Computed values

Within r2SCAN+rVV10, Cu3SF in P21 is found to have an energy of formation of -0.6 eV/atom.